Calculated properties

hexagonal intermetallic Sc3Al (space group #194) by a learned potential, quasi-harmonic to first order, on a structure that the potential relaxed and DFT didn't => linear thermal expansion coefficient α_c at 300 K calculated with a machine learning interatomic potential 11.1 ppm/°C
tetragonal copper manganese aluminum telluride (Cu4Mn13Al11Te32) (space group #81) by a learned potential, quasi-harmonic to first order, on a structure that the potential relaxed and DFT didn't => linear thermal expansion coefficient α_c at 300 K calculated with a machine learning interatomic potential 1.5 ppm/°C
MgNi2Cd (space group Fm-3m) by a learned potential, quasi-harmonic to first order, on a structure that the potential relaxed and DFT didn't => linear thermal expansion coefficient α_c at 300 K calculated with a machine learning interatomic potential 16.0 ppm/°C
rhombohedral Sc2TiB4N (space group #166) by a learned potential, quasi-harmonic to first order, on a structure that the potential relaxed and DFT didn't => linear thermal expansion coefficient α_c at 300 K calculated with a machine learning interatomic potential 7.6 ppm/°C